DFT results

With SevenNet-l3i5 (machine-learned potential), we obtain for Mn3Sb2 in R-3m a stiffness matrix element C44 of 63.16 GPa, a Poisson's ratio (Voigt–Reuss–Hill average) of 0.248, a speed of sound (longitudinal, polycrystalline) of 4.506 km s⁻¹, a vt (polycrystal) of 2.607 km s⁻¹ and a Debye temperature from elastic wave velocities of 346.1 K.